{"compound": "4H-silicon carbide", "system": "H interstitial defect, 4H structure, charge state -1, defect density 1e20 cm^-3, orientationally averaged, electron-phonon scattering not included", "method": "r2SCAN + T-matrix and Boltzmann transport", "remark": "this method missed its lab check on dopants that give free carriers; the defect's scattering is probably a little low", "phonon thermal conductivity at 300 K with mean free paths limited to 20 nm by boundary scattering [W/(m K)]": 26.7, "phonon thermal conductivity at 300 K with mean free paths limited to 100 nm by boundary scattering [W/(m K)]": 62.2, "phonon thermal conductivity at 300 K with mean free paths limited to 1000 nm by boundary scattering [W/(m K)]": 132}
{"compound": "low-density non-crystalline InGaZnO4 (mass density 5.53 g/cm³)", "system": "Ga atom (bonded to 4 O; to 5 O without the defect; 2.24 Å from the defect) at an O vacancy holding one H (charge -1; as H on metal; the missing O was bonded to 1 Ga and 3 Zn; nearest metals Zn at 2.0 Å, Ga at 2.2 Å, Zn at 2.5 Å, Zn at 2.5 Å and Zn at 2.7 Å)", "method": "r2SCAN", "remark": "not checked against measurements; a learned potential made the glass; it may ionize in a larger cell; metals trap two of the electrons, and in HSE06 such forms are almost never as stable as charge +1; without the cell's charged background, about 0.2 eV higher per unit of positive charge; with the core hole its sign may differ", "Ga 1s binding energy shift without final-state effects, relative to the Ga average in the defect-free film [eV]": 0.90, "defect-induced initial-state shift in the Ga 1s binding energy of the same atom [eV]": 0.74}
{"compound": "gaseous MnF2", "method": "PBE0-D3(BJ)", "Mn-F bond distance, center to ligand [Å]": 1.787, "IAO net atomic charge on the central manganese atom [e]": 1.43, "Q_Bader of the central Mn [e]": 1.50}
{"compound": "Ti-site co-substituted SrTiO3 perovskite (1 Al + 1 Ta, 4-f.u. cell)", "system": "lowest-energy configuration found, zero stress, space group P4/m, pseudocubic axes with a ≤ b ≤ c", "method": "r2SCAN+rVV10", "remark": "this method missed its lab check; omits the quantum motion that keeps real SrTiO3 non-polar", "soft-mode frequency along the a axis [1/cm]": 104, "frequency of the b-polarised soft phonon [1/cm]": 104, "soft-mode frequency ω_s in the c direction [1/cm]": 83, "fraction of the a-axis ionic permittivity due to the soft mode": 0.11, "Δε_soft/ε_ion along b": 0.11, "soft-mode fraction of the ionic dielectric tensor component ε_ion,cc": 0.89}
{"compound": "AlSb", "space_group": "F-43m", "system": "interstitial W", "method": "HSE06", "remark": "a lower state may be missing; this method missed its lab check", "lowest stable defect charge state [e]": 0.00}
{"compound": "bond scission of adsorbed SiCl(CH3)2 that gives Si(CH3)2* and Cl* on nickel (111)", "method": "rev-vdW-DF2", "remark": "not checked against measurements", "energy of reaction with all species adsorbed separately [eV]": -0.42}
{"compound": "O vacancy near the amorphous HfO2/amorphous InGaZnO4 interface", "system": "distance to interface 1 = 4.3 Å, in a-HfO2, Hf coordination number 3", "method": "HSE06", "remark": "one site in one model; one charge is only metastable; a nearby site is lower; a lower state of another sort isn't counted; includes a wider rearrangement of the stack; a charge may be bound only by the small cell; a lower structure may be missing; this method missed its lab check", "(+2/0) charge transition level above the VBM of amorphous InGaZnO4 [eV]": 4.22, "thermodynamic transition level (+2/0), energy below the conduction band minimum of amorphous InGaZnO4 [eV]": -1.60, "(+2/0) charge transition level above the VBM of amorphous HfO2 [eV]": 3.85, "thermodynamic transition level (+2/0), energy below the conduction band minimum of amorphous HfO2 [eV]": 1.71}
{"compound": "solid Al(py)Cl3", "system": "molecular solid in P21/c, primitive cell of 4 formula units, assumed to pack like the corresponding gallium compound", "method": "PBE0-D4//rev-vdW-DF2", "remark": "the same calculation in rev-vdW-DF2 missed its lab check on differences between like compounds", "static-lattice sublimation energy [kJ/mol]": 114.6, "latent heat of sublimation at 298 K, estimated by subtracting 2RT from the static energy [kJ/mol]": 109.7, "D4 dispersion correction to the static sublimation energy [kJ/mol]": 84.1}
{"compound": "zincite (zinc oxide)", "system": "oxygen divacancy, net magnetization 0 μB (q = +2), 1 μB (q = +1)", "method": "DD-r2SCAN", "remark": "one charge is never the lowest (negative U)", "ε(2+/+) − E_v [eV]": 2.55, "E_c − ε(2+/+) [eV]": 0.80}
{"compound": "reaction Ta(CH3NCH2)(N(CH3)2)* → Ta(N(CH3)2)* + CH3NCH2* on N-terminated ε-TaN(10-11)", "method": "harmonic transition-state theory on RPBE//rev-vdW-DF2", "log10(k_1/s⁻¹), forward step, T = 200 °C": 4.0, "log10(k_1/s⁻¹), forward step, T = 300 °C": 5.6, "log10(k_1/s⁻¹), forward step, T = 400 °C": 6.7, "log₁₀(k_−1/s⁻¹), reverse step, per site with θ = 1 for each reacting adsorbate, T = 300 °C": 2.0}
{"compound": "pair of neutral Se and Pd atoms in vacuum", "system": "lowest-energy electronic solution found, head-on encounter, energy as E_CM", "method": "scalar-relativistic CCSD(T)", "remark": "not checked against measurements", "r_min(E = 1 eV) [Å]": 1.774, "r_min(E = 3 eV) [Å]": 1.699, "r_min(E = 10 eV) [Å]": 1.550, "r_min(E = 30 eV) [Å]": 1.355, "r_min(E = 100 eV) [Å]": 1.114, "r_min(E = 300 eV) [Å]": 0.888}
{"compound": "aqueous [BF3-F]⁻", "system": "starting structure, before any attack on the bond at the dash", "method": "B3LYP-D4/C-PCM", "distance between the central B and the leaving F [Å]": 1.411}